EuPtSn in Pnma was studied in DFT (r2SCAN), where its EFG tensor eigenvalue Vzz for Pt equals 18.7 ×10²¹ V/m² and its Pt quadrupolar asymmetry parameter ηQ equals 0.29.

Within r2SCAN with HSE06 band edges, W at the Sb position in Sr₃Al₃Ge₂SbO₁₄ in No. 150 is found to have an ε(0/1+) − Ev of 4.21 eV, an Ec − ε(0/1+) of 1.26 eV and an Ec − ε(1-/0) of 0.28 eV.

Within DFT (r2SCAN), Y₂(CN₂)₃ in No. 167 (at 300 K) is found to have a median phonon MFP for thermal transport of 37 nm and a median phonon lifetime (heat-carrying modes) of 12 ps.

FeNi₅Zn₄ in No. 123 was studied in r2SCAN with spin–orbit coupling, where its magnetic anisotropy energy density equals -0.21 MJ/m³ and its magnetocrystalline energy equals -0.050 meV per magnetic atom.

Ba2RhZn in P63/mmc was studied in r2SCAN+rVV10, where its EFG tensor eigenvalue Vzz for Ba equals -3.66 ×10²¹ V/m², its modulus of the barium nuclear quadrupole coupling e²Qq/h equals 20.9 MHz, its Ba NQR frequency ν_NQR (highest line) equals 10.5 MHz and its EFG tensor eigenvalue Vzz for Rh equals 5.87 ×10²¹ V/m².

Within r2SCAN with spin–orbit coupling, NbFe₄Pt₅ in No. 123 is found to have a magnetic anisotropy energy density of 6.44 MJ/m³ and a magnetocrystalline energy of 1.4 meV per magnetic atom.

Within r2SCAN+rVV10, AlOCl in No. 59 is found to have a lattice vibrational entropy at 50 K of 2.4 J/(mol K).

Within r2SCAN+rVV10, La₆RhBr₁₀ in No. 2 is found to have a valence-band separation Ev1 − Ev2 within the VBM spin channel of 0.09 eV.